formula & symmetry & case & lab value & method & result \\
\hline
Sb₂SSeI₂ & P2₁/m & uniaxial [001] strain of -2.4% & - & PBE+D3(BJ) & cell length a 8.576 Å; b 4.111 Å; cell length c 10.02 Å; crystal density 5.723 g/cm3; average nearest-neighbor distance ⟨d_NN⟩ 2.760 Å; d_min(S–first shell) 2.509 Å \\
BaFeVF₇ & C2 & - & - & PBE+U & cell length a 11.07 Å; b 10.12 Å; cell length c 5.759 Å; conventional unit cell angle β 118.0 ° \\
aluminum nitride & - & uniaxial [0001] strain of -1% & unstrained AlN (point group 6mm, P63mc): density = 3.26 g/cm³; unstrained AlN (wurtzite, P63mc): a = 3.112 Å (300 K) & DFT-PBEsol & cell length a 3.122 Å; cell length c 4.939 Å; crystal density 3.266 g/cm3; average nearest-neighbor distance ⟨d_NN⟩ 1.891 Å; d_min(N–first shell) 1.891 Å; distance from nitrogen to the furthest atom in its first coordination sphere 1.898 Å \\
ordered AlP₀.₇₅As₀.₂₅ & I4̄2m & (001) plane strained biaxially by -1% & - & DFT-PBEsol & cell length a 5.467 Å; cell length c 11.15 Å; crystal density 2.747 g/cm3; average nearest-neighbor distance ⟨d_NN⟩ 2.372 Å; d_min(P–first shell) 2.360 Å; distance from phosphorus to the furthest atom in its first coordination sphere 2.370 Å \\